Simulation summary

ωB97X-D3(BJ) predicts that gaseous IrCl2 has a dipole moment μ of 0.01 D.
GGA-PBEsol gives the band of the Si-O stretch of OH bonded to Si (mixed with the motion of the slab's own bonds; the higher in wavenumber of 2 such; one mode per cell) at the reacting site after the step O-H* + Hf(MeCp)2Me(OMe) → O-Hf(MeCp)2(OMe)* + CH4 on α-cristobalite SiO2(101) slab bearing 4.9 single silanols (≡Si-OH) per square nanometer of surface (simulation cell of 1.6 nm²) (remark: not checked against measurements; the product may have lower forms) a surface-normal component of the infrared intensity per cell of 8.6 km/mol.
optB88-vdW//r2SCAN+rVV10 gives a full inhibitor layer of acetic acid (bound by AcOH + OH* → C2H3O2* + H2O) on a-MoO3 with 4.1 OH/nm² (Mo native oxide model) (4.1 molecules per nm² in a 1.46 nm² surface cell) (remark: r2SCAN+rVV10 missed its lab check on layers' densities and losses; one patch of a glass that a learned potential made; the full layer is unfavourable at 200 °C and 100 Pa) a mean energy of reaction per molecule of 0.09 eV and a ΔEr of re-attaching the weakest-held molecule of 0.48 eV.
r2SCAN+rVV10 gives the etch step (*Ge)2(*SiCl)GeCl + HCl(g) → (*Ge)(*SiCl)GeCl2 + *GeH (HCl breaking the Ge-Ge back bond) on Cl-covered Si0.5Ge0.5(100) surface (2×1, 1 Cl on each dimer atom) (initial d(Ge–Cl) = 2.16 Å, d(Ge–Ge) = 2.44 and 2.45 Å, d(Ge–Si) = 2.47 Å at the reacting Ge, 2.45 Å bond cleaved, 1.22 nm² supercell) (remark: one random arrangement of the alloy) a d(Ge–Cl) of the new bond in the product of 2.16 angstrom and a d(Ge–H) of the new bond in the product of 1.53 angstrom.